Computed values

cubic Cl₃PSr₃ [Pm3̄m] was studied in PBEsol, where its change of the gap with temperature near 300 K at a fixed lattice equals -0.243 meV/K, its electronic permittivity in PBEsol equals 4.3, its static permittivity in PBEsol equals 10.2 and its mean energy of the polar phonons in PBEsol equals 29 meV. half-Heusler BiLiMg was studied in PBEsol, where its change of the gap with temperature near 300 K at a fixed lattice equals -0.162 meV/K, its electronic permittivity in PBEsol equals 12.8, its static permittivity in PBEsol equals 17.9 and its mean energy of the polar phonons in PBEsol equals 30 meV. Within PBEsol, trigonal As₂Be₂Mg [P3̄m1] is found to have a change of the gap with temperature near 300 K at a fixed lattice of -0.075 meV/K, an electronic permittivity in PBEsol of 12, a static permittivity in PBEsol of 20.9 and a mean energy of the polar phonons in PBEsol of 39 meV.